According to r2SCAN, a self-supporting film (orientation (10-10), thickness 1.78 nm) of titanium [P63/mmc, hexagonal] (14 atomic layers thick, outermost Ti layer on each side 0.85 Å from the subsurface layer before relaxation) (remark: magnetic here, unlike the bulk, perhaps spuriously; functionals differ widely on its moments; the density wasn't fully converged; its bands differ slightly from the self-consistent ones) has a maximum magnetic moment per atomic site of 1.04 μ_B, a min. on-site moment μ_min (negative if antiparallel to μ_max) of -0.19 μ_B and a summed site magnetic moments Σm_i per 14-atom cell of 2.30 μ_B.

According to PBEsol on rescaled r²SCAN geometries, a freestanding [100]-oriented nanowire, 0.81 nm in diameter, of zirconium trialuminide [I4/mmm, tetragonal] (D0₂₃ structure, repeat unit Al9Zr3 (12 atoms)) (remark: functionals differ widely on its moments; its moments gain little, and may vanish with more k-points) has a maximum magnetic moment per atomic site of 0.00 μ_B.